Calculated properties

| compound | space group | method | electronic density of states near the Fermi level (within about 0.4 eV) [states/eV per atom] | spin polarization near the Fermi level [%] | largest local magnetic moment (spin contribution) [μ_B] |
|---|---|---|---|---|---|
| Ba2IrMnO6 | Fm-3m | HSE06 | 0.278 | -28.95 | 3.815 |